{"formula": "Ag3ScIn2Te6", "sg": "C2", "xc": "r2SCAN-L", "remark": "doubtful", "orientationally averaged effective hole mass (harmonic average) [m_0]": 0.479}
{"formula": "TiZr2S6", "sg": "C2/m", "xc": "HSE06+D3(BJ)", "orientationally averaged effective hole mass (harmonic average) [m_0]": 0.546, "arithmetic mean of the Voigt and Reuss shear moduli [GPa]": 33.79, "Young's modulus E in the Hill approximation [GPa]": 81.93, "largest normal-mode wavenumber at the simulation cell's Brillouin-zone center [cm^-1]": 373.0, "Hill-averaged Poisson ratio": 0.212}
{"formula": "Sb2Ti4O11", "sg": "C2/m", "xc": "vdW-DF3-opt2", "remark": "doubtful", "orientationally averaged effective hole mass (harmonic average) [m_0]": 2.624}
{"formula": "AgIrS2", "sg": "R-3m, No. 166", "xc": "DFT (r2SCAN)", "orientationally averaged effective hole mass (harmonic average) [m_0]": 0.667}
{"formula": "Mg2Sn2GeO8", "sg": "C2, No. 5", "xc": "DFT (r2SCAN)", "remark": "doubtful", "orientationally averaged effective hole mass (harmonic average) [m_0]": 2.623}
{"formula": "CdScAlSe3Te", "sg": "P1, No. 1", "xc": "DFT (PBEsol)", "orientationally averaged effective hole mass (harmonic average) [m_0]": 1.381}
{"formula": "ScBi2SbSe2Te4", "sg": "Pm", "xc": "r2SCAN+D3(BJ)", "orientationally averaged effective hole mass (harmonic average) [m_0]": 1.234, "largest normal-mode wavenumber at the simulation cell's Brillouin-zone center [cm^-1]": 225.0, "formation energy referenced to the Pm phases of ScSb3Se2Te4 and ScBi3Se2Te4 [meV per atom]": 1.994}
{"formula": "BaZrSi2O7", "sg": "C2", "xc": "DFT (PBEsol)", "remark": "doubtful", "orientationally averaged effective hole mass (harmonic average) [m_0]": 1.884}
{"formula": "BiSb3Se4Te2", "sg": "Pm, No. 6", "xc": "r2SCAN+rVV10", "orientationally averaged effective hole mass (harmonic average) [m_0]": 0.307}
{"formula": "Cs2SrSn2Se4", "sg": "C2/m, No. 12", "xc": "optB88-vdW", "orientationally averaged effective hole mass (harmonic average) [m_0]": 0.702, "arithmetic mean of the Voigt and Reuss shear moduli [GPa]": 9.97, "Young's modulus E in the Hill approximation [GPa]": 25.76, "Hill-averaged Poisson ratio": 0.292, "speed of sound (longitudinal, polycrystalline) [km/s]": 2.723, "transverse acoustic velocity v_T in polycrystalline form [km/s]": 1.475}
{"formula": "Be2CuGaS4", "sg": "I-42m, No. 121", "xc": "DFT (PBEsol)", "orientationally averaged effective hole mass (harmonic average) [m_0]": 0.545, "arithmetic mean of the Voigt and Reuss shear moduli [GPa]": 49.57, "Young's modulus E in the Hill approximation [GPa]": 126.3, "elastic tensor component C11 [GPa]": 136.2, "elastic tensor component C12 [GPa]": 68.95}
{"formula": "Mg2TaN3", "sg": "C2/c", "xc": "MN15-L", "orientationally averaged effective hole mass (harmonic average) [m_0]": 0.578}
{"formula": "Mo3S3Se2Te", "sg": "Cm, No. 8", "xc": "rVV10", "orientationally averaged effective hole mass (harmonic average) [m_0]": 0.963, "arithmetic mean of the Voigt and Reuss shear moduli [GPa]": 29.89, "Young's modulus E in the Hill approximation [GPa]": 74.74, "Hill-averaged Poisson ratio": 0.250}
{"formula": "LiSr2NTe", "sg": "P4/mmm, No. 123", "xc": "r2SCAN-L", "remark": "doubtful: the gap is so narrow that the bands may be inverted", "orientationally averaged effective hole mass (harmonic average) [m_0]": 0.931}
{"formula": "BaCd2O3", "sg": "Immm, No. 71", "xc": "r2SCAN+rVV10", "remark": "doubtful", "orientationally averaged effective hole mass (harmonic average) [m_0]": 0.854}
{"formula": "Ca2PbS3", "sg": "P-3m1", "xc": "MS1", "orientationally averaged effective hole mass (harmonic average) [m_0]": 0.459}
{"formula": "In3AuO6", "sg": "P-1", "xc": "r2SCAN+D3(BJ)", "orientationally averaged effective hole mass (harmonic average) [m_0]": 1.212}
{"formula": "Ag2CdGeTe4", "sg": "I-42m, No. 121", "xc": "hybrid DFT (HSE06)", "orientationally averaged effective hole mass (harmonic average) [m_0]": 0.164}
{"formula": "Ca5MgTe6", "sg": "P31m, No. 157", "xc": "DFT (r2SCAN)", "orientationally averaged effective hole mass (harmonic average) [m_0]": 0.375, "largest normal-mode wavenumber at the simulation cell's Brillouin-zone center [cm^-1]": 207.7}
{"formula": "FrYSe2", "sg": "R-3m, No. 166", "xc": "DFT (PBEsol)", "orientationally averaged effective hole mass (harmonic average) [m_0]": 0.426, "arithmetic mean of the Voigt and Reuss shear moduli [GPa]": 22.97, "Young's modulus E in the Hill approximation [GPa]": 57.52, "elastic tensor component C11 [GPa]": 68.01, "elastic tensor component C12 [GPa]": 19.33}
{"formula": "KLa2RuO6", "sg": "C2/m, No. 12", "xc": "HSEsol", "remark": "not the ground state", "orientationally averaged effective hole mass (harmonic average) [m_0]": 2.692, "largest atomic spin magnetic moment [μ_B]": 1.835}
{"formula": "MgIn2S4", "sg": "P-42m", "xc": "DFT (r2SCAN)", "remark": "doubtful", "orientationally averaged effective hole mass (harmonic average) [m_0]": 0.630}
{"formula": "Li2CdSnTe3Se", "sg": "Cm, No. 8", "xc": "DFT (PBEsol)", "orientationally averaged effective hole mass (harmonic average) [m_0]": 0.327, "arithmetic mean of the Voigt and Reuss shear moduli [GPa]": 10.53, "Young's modulus E in the Hill approximation [GPa]": 28.18, "largest normal-mode wavenumber at the simulation cell's Brillouin-zone center [cm^-1]": 365.7, "formation energy referenced to the I-42m phases of Li2CdSnTe4 and Li2CdSnSe4 [meV per atom]": 2.544, "Hill-averaged Poisson ratio": 0.338}
{"formula": "MgGa2Se2Te2", "sg": "C2, No. 5", "xc": "DFT (r2SCAN)", "orientationally averaged effective hole mass (harmonic average) [m_0]": 0.360, "largest normal-mode wavenumber at the simulation cell's Brillouin-zone center [cm^-1]": 267.4}
{"formula": "AgCaScF6", "sg": "P3", "xc": "DFT (r2SCAN)", "remark": "doubtful", "orientationally averaged effective hole mass (harmonic average) [m_0]": 7.985}
{"formula": "Li2ZnBr2Cl2", "sg": "Cmm2, No. 35", "xc": "DFT (PBEsol)", "remark": "doubtful", "orientationally averaged effective hole mass (harmonic average) [m_0]": 1.093}
{"formula": "Th4N4ClF3", "sg": "Cm", "xc": "DFT (PBEsol)", "orientationally averaged effective hole mass (harmonic average) [m_0]": 1.108, "arithmetic mean of the Voigt and Reuss shear moduli [GPa]": 33.31, "Young's modulus E in the Hill approximation [GPa]": 82.70, "largest normal-mode wavenumber at the simulation cell's Brillouin-zone center [cm^-1]": 628.7, "Hill-averaged Poisson ratio": 0.241, "speed of sound (longitudinal, polycrystalline) [km/s]": 3.433}
{"formula": "Ag2Al2Se3Te", "sg": "C2, No. 5", "xc": "DFT (PBEsol)", "orientationally averaged effective hole mass (harmonic average) [m_0]": 0.283, "arithmetic mean of the Voigt and Reuss shear moduli [GPa]": 17.85, "Young's modulus E in the Hill approximation [GPa]": 48.56, "largest normal-mode wavenumber at the simulation cell's Brillouin-zone center [cm^-1]": 348.0, "Hill-averaged Poisson ratio": 0.360, "speed of sound (longitudinal, polycrystalline) [km/s]": 3.971}
{"formula": "Li2TlAsI6", "sg": "R-3", "xc": "DFT (r2SCAN)", "orientationally averaged effective hole mass (harmonic average) [m_0]": 0.472}
{"formula": "K3AuI2", "sg": "I4/mmm", "xc": "r2SCAN+D3(BJ)", "orientationally averaged effective hole mass (harmonic average) [m_0]": 8.321}
{"formula": "Cu2CdSiSe2Te2", "sg": "Fmm2", "xc": "DFT (r2SCAN)", "orientationally averaged effective hole mass (harmonic average) [m_0]": 0.276}
{"formula": "LuRhF6", "sg": "R-3, No. 148", "xc": "DFT (r2SCAN)", "remark": "doubtful: two programs disagree under PBEsol", "orientationally averaged effective hole mass (harmonic average) [m_0]": 4.255}